- reaction Ir(hfac)(CO)* → Ir(hfac)* + CO* on Ir(211), hfac: hexafluoroacetylacetonate: r²SCAN+rVV10//rev-vdW-DF2 (remark: this method puts whole depositions too far uphill) reaction energy at infinite separation of the adsorbed species -0.50 eV